DFT results

[r²SCAN] Cu4 Si4 Y3 [Immm, no. 71]: volume = 16.7 Å³ per atom
[r²SCAN+rVV10] MgH2(101)/CuInSe2(110), lattice match 2: work of separation = 0.702 J/m², shortest distance across = 1.60 Å, interface dipole = -0.782 eV
[r²SCAN+rVV10] NbAs2(001)/TiIr3(110): work of separation = 4.20 J/m², shortest distance across = 2.39 Å, contact potential = -0.709 eV
[r²SCAN+rVV10] Cu(100)/TaON(100) (remark: this method failed a lab check: work of separation): work of separation = 1.52 J/m²
[r²SCAN+rVV10 with HSE06 band edges] CaTe(100) with an Au(100) overlayer (remark: this method failed a lab check: a barrier's change between two metals on one substrate): electron barrier = 0.956 eV, hole barrier = 1.07 eV
[r²SCAN+rVV10] Ni(100)/Zr3GeO8(001) (remark: this method failed a lab check: work of separation): work of separation = 1.95 J/m²
[r²SCAN+rVV10] Fm-3m Pd(100) on Fdd2 Y3Ge5(011): work of separation = 3.72 J/m², shortest distance across = 2.43 Å, contact potential = 0.599 eV
[r²SCAN+rVV10] TaB2(10-12)/TaC(100): work of separation = 3.34 J/m², shortest distance across = 1.76 Å, contact potential = 0.420 eV
[r²SCAN+rVV10] Mg(0001)/Ti2GaN(0001): work of separation = 2.65 J/m², shortest distance across = 2.78 Å, contact potential = -1.01 eV
[r²SCAN+rVV10] Cr(110) on CaO(001) (rock salt structure): spacing = 2.59 Å
[r²SCAN+rVV10] YB12(100)/YScO3(100): shortest distance across = 1.42 Å, interface dipole = 2.04 eV
[HSE06+SOC] In0.0625Al0.9375As0.5Sb0.5/GaAs0.375Sb0.625 on InP(001): electron barrier from the first layer into the second = -0.357 eV, hole barrier from the first layer into the second = -0.551 eV, theoretical first layer's gap = 1.56 eV, theoretical second layer's gap = 0.648 eV
[r²SCAN+rVV10] CoGa(110)/NbFeSb(110), lattice match 2: shortest distance across = 2.49 Å, interface dipole = 1.06 eV
[r²SCAN+rVV10] In(101)/CrB4(100), lattice match 4: work of separation = 2.98 J/m², shortest distance across = 2.59 Å, contact potential = 0.180 eV
[r²SCAN+rVV10 with HSE06 band edges] NdBO3(101)/tetragonal HfO2(001) heterojunction (remark: 4f levels left out): valence offset (film less substrate) = 1.04 eV, conduction offset (film less substrate) = 1.16 eV
[r²SCAN+rVV10] ZrTe2(0001)/CaF2(111), lattice match 2: shortest distance across = 3.16 Å, interface dipole = 0.145 eV
[r²SCAN] Ag3Hf/Al2O3 interface (remark: a learned potential made the glass): work function of the parted electrode = 3.91 eV, unrelaxed work of separation = 1.08 J/m²
[r²SCAN+rVV10] P-3m1 PtTe2(0001) on Fm-3m VN(100): work of separation = 0.675 J/m², shortest distance across = 2.93 Å, contact potential = 0.749 eV
[r²SCAN+rVV10 with HSE06 band edges] Cu(001)/HfSiO4(101) (zircon structure): electron barrier = 3.51 eV
[r²SCAN+rVV10] P63/mmc Mg(10-10) on Pnma GdAlO3(100), fit 2: shortest distance across = 1.96 Å, interface dipole = 0.599 eV
[r²SCAN+rVV10 with HSE06 band edges] InP(110) with a ZrSi2(021) overlayer, lattice match 2 (remark: this method failed a lab check: a barrier's change between two metals on one substrate): electron barrier = -0.0534 eV, hole barrier = 1.44 eV
[r²SCAN+rVV10 with HSE06 band edges] Fm-3m Au(111) on P63/mmc WSe2(0001) (remark: this method failed a lab check: a barrier's change between two metals on one substrate): electron barrier = 0.757 eV, hole barrier = 0.659 eV
[r²SCAN+rVV10] CrSb(10-10)/LiF(100) (remark: this method failed a lab check: work of separation): work of separation = 0.212 J/m²
[r²SCAN+rVV10 with HSE06 band edges] I4mm BaSrTi2O6(100) [perovskite (110)] on F-43m LiZnP(110): valence offset (film less substrate) = -3.31 eV, conduction offset (film less substrate) = -1.85 eV